formula; system; method; remark; result
amorphous ZnSnO3; one H2 molecule; PBE0-D3(BJ) on r2SCAN+rVV10 geometries; "not checked against measurements; a learned potential made the glass; for the intact gas, which may also react with the glass; in some cells one of the path's saddles is unconfirmed, so the barrier may be too low, or a lower path may be missing, or the gas reacts beyond the saddle, or the energy may include a settling of the glass, or a lower site may be missing"; median diffusion barrier over 3 cells (highest point on the lowest-barrier path through the glass, relative to the lowest-energy site) 1.45 eV
GeSe₂ with an amorphous structure; one NH3 molecule; rev-vdW-DF2 on r2SCAN+rVV10 geometries; "not checked against measurements; a learned potential made the glass; in some cells a lower path may be missing, or counted from a lower form of the glass, or the top is approximate, as no saddle converged, or one of the path's saddles is unconfirmed, so the barrier may be too low"; median diffusion barrier over 5 cells (highest point on the lowest-barrier path through the glass, relative to the lowest-energy site) 0.93 eV